Computed values

Calculations on In4SbAs3 [P-43m] (+1.12% shear strain between [110] and [001]) with PBEsol yield an average nearest-neighbor distance of 2.670 Å, a shortest center-to-vertex distance in the In coordination polyhedron of 2.655 Å and a distance from In to its farthest first-shell neighbor of 2.776 Å.